Computed values

r²SCAN+SOC gives the K2NiF4-type Cs2AgF4 (100) surface (space group I4/mmm) (11.1 Å film) a density of states within about 0.2 eV of the Fermi level of 0.398 states/eV per atom. HSE predicts that the tetragonal Co3Pt4Ni (100) surface (space group I4/mmm) (5.7 Å film) has a density of states within about 0.2 eV of the Fermi level of 0.319 states/eV per atom, a spin polarisation near the Fermi level of -21.64 % and a largest spin moment on one atom of 2.588 μB. r²SCAN-L predicts that a (100) film of VW (about 8 Å thick, with Zr for the outermost V) has a density of states within about 0.2 eV of the Fermi level of 1.165 states/eV per atom. r²SCAN gives tetragonal MgTiCuIn (space group P4mm) a density of states within about 0.2 eV of the Fermi level of 0.707 states/eV per atom and a mean Fermi velocity of 2.990 10⁵ m/s. HSE gives tetragonal Ba2Y2Bi2S (space group I4/mmm) a density of states within about 0.2 eV of the Fermi level of 0.886 states/eV per atom. r²SCAN+D3(BJ) gives the orthorhombic V2MoSi (110) surface (space group Ama2) (7.7 Å film) a density of states within about 0.2 eV of the Fermi level of 0.858 states/eV per atom. GGA-PBEsol predicts that the (11-20) surface of Ti4TaRu3Cu2 (space group R3m) (8.7 Å film) has a density of states within about 0.2 eV of the Fermi level of 0.893 states/eV per atom. HSE predicts that the tetragonal NiAgCu5 (100) surface (space group I4mm) (5.3 Å film) has a density of states within about 0.2 eV of the Fermi level of 0.298 states/eV per atom. HSE predicts that the monoclinic Pd3Au4Cu (010) surface (space group C2/m) (8.0 Å film) has a density of states within about 0.2 eV of the Fermi level of 0.199 states/eV per atom. r²SCAN gives the tetragonal YZnNiGe2 (100) surface (space group I-4m2) (6.0 Å film) (remark: doubtful) a density of states within about 0.2 eV of the Fermi level of 0.503 states/eV per atom. HSE gives tetragonal ScRhCu2 (space group I4/mmm) a density of states within about 0.2 eV of the Fermi level of 0.252 states/eV per atom and a mean Fermi velocity of 6.294 10⁵ m/s. optPBE-vdW gives tetragonal Ag7Cu3 (space group P4mm) a density of states within about 0.2 eV of the Fermi level of 0.276 states/eV per atom.